Computed values

Within r2SCAN+rVV10, EuAl2Si2 (P-3m1, trigonal) (remark: doubtful: it includes the strain energy of another functional's geometry) is found to have a heat of formation of -0.4 eV per atom.

Within PBEsol, antiperovskite Ca3PbO (remark: without LO-TO splitting) is found to have a maximum zone-center phonon frequency (no LO-TO splitting) of 285 cm-1.

4H-SiC (P63mc) (at 12 GPa) was studied in GW (G0W0@PBE), where its computed smallest direct gap equals 4.376 eV. In the lab, SiC (3C, F-43m) at ambient pressure shows a smallest direct gap of 6.0 eV (298 K).

Rb2PdAgF6 (I4/mmm, tetragonal) (-1% strain applied along the [001] axis) was studied in PBEsol, where its DOS within ~0.2 eV of E_F equals 0.354 states/eV per atom, its strain energy equals 0.338 meV/atom and its longitudinal stress in uniaxial tension (+) or compression (−) equals -0.781 GPa.